r2SCAN gives MgTiN2 (P4/nmm) a formation energy of -1.49 eV atom⁻¹.

PBEsol gives Ir8Pd3Hg3CdGa3Al6 (Pmm2) a formation energy of -0.64 eV atom⁻¹.

r2SCAN+rVV10 gives BaIn2Se4 (Pnma) a formation energy of -1.21 eV atom⁻¹.

PBEsol gives trigonal C6 Hf5 O2 Ta2 (P3̄m1) a formation energy of -1.37 eV atom⁻¹.

r2SCAN predicts that cubic In2 N1 Zr6 (Fm3̄m) has a formation energy of -0.64 eV atom⁻¹.

r2SCAN+rVV10 gives orthorhombic Gd3 N1 Te3 (Pnma) a formation energy of -1.72 eV atom⁻¹.

r2SCAN predicts that KSbO3-type La₃Ir₃O₁₁ has a formation energy of -2.21 eV atom⁻¹.

r2SCAN gives tetragonal As1 Ba1 Tc3 Zr4 (P4/nmm) a formation energy of -0.60 eV atom⁻¹.

r2SCAN+U gives triclinic As1 Ba6 Mo5 O24 (P1̄) a formation energy of -2.55 eV atom⁻¹.

r2SCAN+rVV10 gives CaGa2Sb2 (R-3m) a formation energy of -0.54 eV atom⁻¹.

r2SCAN predicts that cubic O3 Ra1 Sn1 (Pm3̄m) has a formation energy of -2.37 eV atom⁻¹.

r2SCAN+U+rVV10 predicts that triclinic Cu1 O6 Y3 (P1̄) has a formation energy of -3.13 eV atom⁻¹.

r2SCAN+rVV10 predicts that hexagonal K1 S1 Se1 Ta1 (P6₃mc) has a formation energy of -1.22 eV atom⁻¹.

r2SCAN gives tetragonal As2 Cd1 Zn2 (P4₂/nmc) a formation energy of -0.20 eV atom⁻¹.

r2SCAN gives La3O4(NO3) (P-1) a formation energy of -2.67 eV atom⁻¹.

r2SCAN gives hexagonal Bi1 Fe4 Ga1 (P6̄2m) a formation energy of 0.12 eV atom⁻¹.

r2SCAN gives orthorhombic B5 Sc2 Ti1 (Cmcm) a formation energy of -0.88 eV atom⁻¹.

r2SCAN gives monoclinic Al3 Be1 C36 Li1 Si33 (Cm) a formation energy of -0.26 eV atom⁻¹.

r2SCAN+rVV10 gives Sr2AgAsTe (P63/mmc) a formation energy of -1.36 eV atom⁻¹.

r2SCAN gives triclinic Ca15 Ge9 O32 (P1) a formation energy of -2.70 eV atom⁻¹.

r2SCAN predicts that orthorhombic B4 Co2 Y1 (Immm) has a formation energy of -0.29 eV atom⁻¹.

r2SCAN predicts that PrIr2B2 (Fddd) has a formation energy of -0.82 eV atom⁻¹.

HSEsol gives Ag2GaAlSe4 (I-4) a formation energy of -0.66 eV atom⁻¹.

r2SCAN gives tetragonal Ba2 O5 Zr2 (P4/mmm) a formation energy of -3.24 eV atom⁻¹.

HSE06 predicts that rhombohedral I1 Nb1 O6 (R3̄) has a formation energy of -1.18 eV atom⁻¹.

r2SCAN predicts that rhombohedral C8 Se8 Zr13 (R3̄m) has a formation energy of -1.26 eV atom⁻¹.

r2SCAN predicts that CsGaS₂-mC16 (C2/c) has a formation energy of -1.25 eV atom⁻¹.

r2SCAN+rVV10 predicts that monoclinic Mo1 Nb1 O4 (P2₁) has a formation energy of -2.49 eV atom⁻¹.

r2SCAN predicts that Lu7ZrNiCuGe6 (P-1) has a formation energy of -0.75 eV atom⁻¹.

r2SCAN gives tetragonal Cd1 Ge1 Li2 O4 (I4̄2m) a formation energy of -1.92 eV atom⁻¹.

r2SCAN gives triclinic C2 Nd28 O41 (P1̄) a formation energy of -3.46 eV atom⁻¹.

r2SCAN+rVV10 predicts that rhombohedral Ge1 S1 Se3 Sr3 (R3m) has a formation energy of -1.85 eV atom⁻¹.